Calculated properties

With r²SCAN+rVV10, we obtain for a single Mo adatom on Cu(111) with Si in a quarter of its top layer (remark: this method missed its lab check on metal adatoms; functionals disagree on its spin; the added element's arrangement is assumed) an adsorption energy from the free atom (negative if bound) of -2.521 eV.